Calculated properties

RuSc4Mg3 (space group P4/mmm), neutral Ar(i), 32-atom simulation cell
functional: r²SCAN
largest host-atom relaxation distance: 0.421 angstrom

IrNi3B2 (space group C2/m)
functional: HISS
density of electronic states g(E) within roughly 0.4 eV on either side of the Fermi level: 0.382 states/eV per atom

Ca2Sr5 (space group C2/m)
functional: PET-OMAD-S (machine-learned potential)
E_f: 0.01 eV/atom

Heusler GaMnCo2(110) surface (space group Fm-3m), 8.0 Å thick layer
functional: vdW-DF-cx
work function: 4.55 eV

CaCu2Al (space group R3m), (11-20) surface, 4.2 Å film
functional: HSE12s
remark: doubtful: it includes the strain energy of another functional's geometry
surface energy σ: 0.97 J/m2

W4B3 (space group C2/m)
functional: r²SCAN+SOC
density of electronic states g(E) within roughly 0.2 eV on either side of the Fermi level: 0.425 states/eV per atom

Sr4Bi2O (space group I4mm), (100) surface, 9.9 Å film
functional: PBEsol
electron affinity χ: 2.55 eV

Ru6CoCuAl8 (space group P4/mmm), neutral Ru vacancy (site 1 of 4), 32-atom cell, from the pure elements
functional: N12
formation energy: 1.65 eV

Sc2PAs (space group R-3m), N(P), 1 in every 13 substituted
functional: r²SCAN+rVV10+SOC
density of electronic states g(E) within roughly 0.4 eV on either side of the Fermi level: 0.129 states/eV per atom

Sn2As2Te5 (space group P-3m1)
functional: r²SCAN+rVV10
lattice parameter along the a axis: 4.229 angstrom
unit cell dimension c: 17.22 angstrom

CdBeSe2 (space group P-4m2), neutral Vac(Be), 32-atom supercell, referenced to the pure elements
functional: MACE-MPA-0 (machine-learned potential)
formation energy: 1.59 eV

YSc2N3 (space group Cmcm), (100) surface, 11.4 Å film
functional: PBEsol
VBM depth below vacuum: 3.41 eV

Sn3RhCa3 (space group C2/m)
functional: HSE06
density of electronic states g(E) within roughly 0.4 eV on either side of the Fermi level: 0.347 states/eV per atom

AuRb3I2(100) surface (space group I4/mmm), 5.1 Å thick layer
functional: SOGGA
remark: doubtful: it includes the strain energy of another functional's geometry
surface energy σ: 0.15 J/m2

La4As3Se (space group P2/c), neutral Vac(As) (site 2 of 3), 32-atom simulation cell
functional: HISS
density of electronic states g(E) within roughly 0.4 eV on either side of the Fermi level: 0.273 states/eV per atom

AlPd4(001) surface (space group P213), 9.9 Å thick layer
functional: HISS
theoretical bandgap energy: 0.00 eV